{"formula": "clean W(110) surface", "case": "reaction C11H26NSi* + H2O → C11H27NSi + OH* at a full inhibitor layer of (dimethylamino)dimethyl(octyl)silane (bound by SiMe2(nOct)(NMe2) → SiC11H26N* + CH3*; 1.3 per nm²), 1.48 nm² of surface per supercell", "xc": "r²SCAN+rVV10", "remark": "crowded by its periodic images", "H–Si separation at the saddle point for the bond that forms [Å]": 2.20, "dTS(O–H) of the bond cleaved in the reaction [Å]": 1.24, "minimum possible magnitude of the transition state's imaginary frequency [cm⁻¹]": 1323}
{"formula": "dimerized (100) face of Si₀.₅Ge₀.₅ (2×1 reconstruction, every dimer atom singly H-terminated)", "case": "reaction Ge-H* + Si3H8 → Ge-SiH2(SiH3)* + SiH4, 1.22 nm² of surface per supercell", "xc": "r²SCAN+rVV10", "remark": "one random arrangement of the alloy", "H–Si separation at the saddle point for the bond that forms [Å]": 1.62, "Si–Ge separation at the saddle point for the bond that forms [Å]": 3.48, "dTS(Ge–H) of the bond cleaved in the reaction [Å]": 2.30, "Si-Si distance at the transition state, for a bond that the reaction breaks [Å]": 2.75, "minimum possible magnitude of the transition state's imaginary frequency [cm⁻¹]": 448}